Simulation summary

- the gas-phase ion-pair formation e⁻ + LuBr → Lu⁺ + Br⁻ + e⁻: ωB97M-V//ωB97X-D3(BJ) (remark: not checked against measurements) thermochemical threshold E_th(0 K) 6.89 eV
- clean molybdenum (110) surface, reaction Mo(NtBu)2(NMe2)2 → Mo(NtBu)(NMe2)2* + NtBu* (Mo(NtBu)2(NMe2)2 = bis(tert-butylimido)bis(dimethylamido)molybdenum) at a full inhibitor layer of bis(dimethylamino)dimethylsilane (bound by SiMe2(NMe2)2 → SiC6H17N2* + ½ H2; 2.0 per nm²), less one molecule per cell,, 1.54 nm² periodic slab model: r2SCAN+rVV10 (remark: an unconfirmed saddle; the inhibitors move aside, over an unknown barrier) QTAIM charge of the reacting N atom at the transition state -1.29 e
- dissociative electron attachment to gas-phase SiF(OH)2 yielding F⁻ and Si(OH)2: ωB97M-V//ωB97X-D3(BJ) (remark: not checked against measurements) thermochemical threshold E_th(0 K) 1.03 eV
- COOH adsorbed on Ru(10-11): rev-vdW-DF2 net Bader charge of the adsorbate -0.62 e, ΔΦ upon adsorption (1 adsorbate per 0.93 nm²) 0.03 eV, maximum harmonic vibrational wavenumber of the adsorbate 3563 cm-1
- amorphous InGaZnO4, O atom (bonded to 2 In and 2 Zn; 3.16 Å from the defect) at an O vacancy (charge 0; the missing O was bonded to 3 In and 1 Zn; nearest metals In at 1.5 Å, In at 2.0 Å, In at 2.4 Å, Zn at 2.5 Å and Zn at 3.1 Å): r²SCAN (remark: not checked against measurements; a learned potential made the glass; with the core hole its sign may differ) O 1s XPS binding energy shift (initial-state approximation) referenced to the mean of all O sites in the defect-free film 0.19 eV, initial-state oxygen 1s core-electron binding energy minus that of the same atom without the defect 0.27 eV
- (2×1)-reconstructed Si0.5Ge0.5(100) surface with each dimer atom terminated by one chlorine atom, etch step (*Ge)(*Si)(*SiCl)GeCl + HCl(g) → (*Si)(*SiCl)GeCl2 + *GeH (HCl breaking the Ge-Ge back bond), at the Ge that starts bonded to Cl at 2.16, Si at 2.40, Si at 2.47 and Ge at 2.44 Å, whose 2.44 Å bond breaks, 1.22 nm² cell: r2SCAN+rVV10 (remark: one random arrangement of the alloy) outward dipole moment of the cell at the TS relative to the unreacted surface 0.02 e Å, Hirshfeld atomic charge q(Cl) of the reacting atom at the TS 0.00 e, Hirshfeld atomic charge q(H) of the reacting atom at the TS 0.01 e, dipole change Δμ per cell along the outward surface normal (adsorbed-product state minus starting surface) -0.04 e Å
- gaseous Co(CO)(NO)(N2), name: carbonyl(dinitrogen)(nitrosyl)cobalt: ωB97M-V without VV10//ωB97X-D3(BJ) (remark: spin-contaminated) dipole moment 3.29 D
- a-WO3 with 4.1 OH/nm² (W native oxide model), bis(dimethylamino)dimethylsilane adsorbed, 1.46 nm² periodic slab model: transition-state theory on r2SCAN+rVV10 (remark: not checked against measurements; one patch of a glass that a learned potential made) Arrhenius E_des for intact molecular desorption at 250 °C 1.10 eV, log10 of the attempt frequency for molecular desorption in s⁻¹ at 250 °C 21.2, log10 of the first-order rate constant for molecular desorption in s⁻¹ at 150 °C 8.1, log10 of the first-order rate constant for molecular desorption in s⁻¹ at 250 °C 10.6, log10 of the first-order rate constant for molecular desorption in s⁻¹ at 350 °C 12.3
- isolated neutral Li–Tl atom pair, state: lowest found, energy reference: free atoms: scalar-relativistic Hartree-Fock (remark: not checked against measurements; lacks spin-orbit coupling, which matters here) potential energy of interaction with the atoms 1.3 Å apart 13.39 eV, potential energy of interaction with the atoms 1.4 Å apart 9.458 eV, potential energy of interaction with the atoms 1.5 Å apart 6.733 eV, potential energy of interaction with the atoms 1.6 Å apart 4.820 eV, potential energy of interaction with the atoms 1.8 Å apart 2.515 eV, potential energy of interaction with the atoms 2 Å apart 1.234 eV
- O vacancy near the interface of amorphous HfO2 on single-layer WSe2, 3.5 Å from interface 2 in a-HfO2, coordinated by 4 Hf: HSE06+D3(BJ) (remark: one site in one model; a metastable level; not converged with the cell's size; this method missed its lab check) trap energy above the valence band of 1L WSe2, +1/0 transition 1.65 eV, transition level below conduction band of monolayer WSe2 (+1/0) 0.09 eV, thermodynamic transition level ε(+1/0) relative to the valence band maximum of amorphous HfO2 3.95 eV, conduction band minimum of amorphous HfO2 minus the (+1/0) charge transition level 1.60 eV
- bare Cu(111) versus methylated amorphous SiO2 (a model of SiOCH), with 2.8 Si-CH3 and 1.4 OH per nm², initial uptake of bis(ethylcyclopentadienyl)ruthenium after the inhibitor trichloro(propyl)silane (100 Pa; a layer with a one-molecule gap in each cell wherever it stays), precursor at 10 Pa: transition-state theory on optB88-vdW//r2SCAN+rVV10 (no better than guessing on published processes) (remark: r2SCAN+rVV10 missed its lab check on sticking probabilities; first steps on ideal surfaces, not a film's selectivity; one patch of a glass that a learned potential made; the limits are for a further step that takes 1 s or no time; the slab may have a lower form; this approach missed its lab check on selectivity; uptake on Cu(111) may be too high; uptake on SiOCH may be too high) lower limit of log10 of the uptake-rate ratio Cu(111)/SiOCH at 150 °C 9.4, lower limit of log10 of the uptake-rate ratio Cu(111)/SiOCH at 250 °C 9.8, lower limit of log10 of the uptake-rate ratio Cu(111)/SiOCH at 350 °C 7.6, upper limit of the common logarithm of the uptake rate on Cu(111) divided by that on SiOCH, 150 °C 18.1, upper limit of the common logarithm of the uptake rate on Cu(111) divided by that on SiOCH, 250 °C 13.2, upper limit of the common logarithm of the uptake rate on Cu(111) divided by that on SiOCH, 350 °C 10.4
- reaction Co(iPr-dad)2* → Co(CH3CH(CH3)NCHCNCH(CH3)CH3)(iPr-dad)* + H* on Co/Si-terminated CoSi(100) precovered with 20.5 Co per nm², 1.56 nm² cell, iPr-dad: 1,4-diisopropyl-1,4-diazabutadiene: rev-vdW-DF2 (remark: this method missed its lab check on clean surfaces' barriers; a structure isn't fully relaxed) energy of the activated complex relative to the reactant in the gas phase -3.26 eV